{"formula": "InGaZnO4 (amorphous, low density, 4.75 g/cm³)", "case": "Ga atom (bonded to 4 O; 3.15 Å from the defect) at an O vacancy holding two H (charge +2; as one H on metal and a hydroxyl; the missing O was bonded to 2 In and 1 Zn; nearest metals In at 2.0 Å, Zn at 2.5 Å, Zn at 2.8 Å, Zn at 3.7 Å and Ga at 4.0 Å)", "xc": "LAK on r²SCAN geometries", "remark": "such values missed their lab check; a learned potential made the glass; includes a lasting rearrangement of the glass", "⁷¹Ga NMR quadrupolar coupling parameter C_Q [MHz]": 18.3}
{"formula": "non-crystalline In-Ga oxide of metal composition In:Ga = 1:1", "case": "Ga atom (bonded to 4 O at 1.77 to 1.90 Å), quenched structure 4, no defects", "xc": "r2SCAN meta-GGA", "remark": "such values missed their lab check; a learned potential made the glass", "⁷¹Ga NMR quadrupolar coupling parameter C_Q [MHz]": -21.7, "asymmetry ηQ of the quadrupole coupling tensor": 0.62}